crystal  symmetry  method  density [g cm⁻³]  energy above the lowest-energy combination of other phases [meV atom⁻¹]  cohesive energy [eV atom⁻¹]
TlBa2Hf2TaO9  P-3m1  DFT-r2SCAN  9.07  0  6.76